DFT results

Formula  Space group  Case  Method  Electron-phonon coupling constant λ
Hf4Sc2C7  I4/mmm  -  linear response in PBEsol  0.33
Zr4N3H  R3m  -  linear response in r2SCAN  0.39
Ru3Ti3AsP2  P3  spin-orbit: if heavy  linear response in r2SCAN  1.98
BiCa3SrTe3  Pm-3m  -  linear response in r2SCAN  0.35